Sr4AuIn3 [Pmm2] by r2SCAN meta-GGA => E_f -0.59 eV atom⁻¹
rhombohedral Ta7W [R-3m] by SevenNet-l3i5 (machine-learned potential) => lowest optical phonon frequency at Γ (imaginary shown as negative) 62.31 cm-1
L12 Fe3Ge, spins parallel by GGA-PBEsol => magnetic moment 1.55 μ_B/atom; vs lab value: Fe3Ge (cubic, Pm-3m): saturation moment per atom = 1.65 μB
CaTiPb2O6 [F-43m], on the lattice of CaZrPb2O6 by WC => calculated E_gap 1.35 eV
tetragonal CuPTe3 [P42/mnm] by MACE-MPA-0 (machine-learned potential) => V/N 29.6 A^3/atom
tetragonal Mn2HgS2Te [I-4m2] by PET-OMat-S (machine-learned potential) (remark: not the ground state) => V/N 26.7 A^3/atom
monoclinic WNb3S7Te [Pm] by r2SCAN+rVV10 => density 5.547 g/cc, mean NN distance 2.469 Å, a-axis length 5.787 Å, cell length b 3.346 Å, unit cell dimension c 12.59 Å, conventional unit cell angle β 90.33 deg
rhombohedral TiMo3 [R-3m], -3% biaxial strain in the (11-20) plane by r2SCAN meta-GGA => V/N 15.2 A^3/atom
NbMoRu2Co2 [Cm], -0.5% biaxial strain in the (001) plane by r2SCAN meta-GGA => D(E) averaged from about 0.4 eV below to about 0.4 eV above EF 1.007 states/eV per atom
beta-oxygen (O) by optB88-vdW => V/N 13.9 A^3/atom
Pd8Sn2Bi [C2/m], -0.8% uniaxial strain along [100] by r2SCAN meta-GGA => D(E) averaged from about 0.4 eV below to about 0.4 eV above EF 0.425 states/eV per atom, strain energy per atom 0.302 meV per atom, uniaxial stress (tension positive) -0.630 GPa
monoclinic PtTaBr6 [C2/m] by HSE06 hybrid DFT => D(E) averaged from about 0.2 eV below to about 0.2 eV above EF 0.284 states/eV per atom
trigonal La3LuSc2O9 [P3m1] by SCAN (remark: doubtful: it includes the strain energy of another functional's geometry) => E_f -3.70 eV atom⁻¹
tetragonal Ti2MnFeIr2Al2 [P-4m2] by MS0 => D(E) averaged from about 0.2 eV below to about 0.2 eV above EF 0.431 states/eV per atom, degree of spin polarisation around EF -87.06 %, maximum atom-resolved spin moment 1.001 μ_B
La6Co2Pd [P-31m] by SOGGA => E_f -0.12 eV atom⁻¹
rhombohedral Sb3Se4 [R-3m] by mBEEF => D(E) averaged from about 0.2 eV below to about 0.2 eV above EF 0.413 states/eV per atom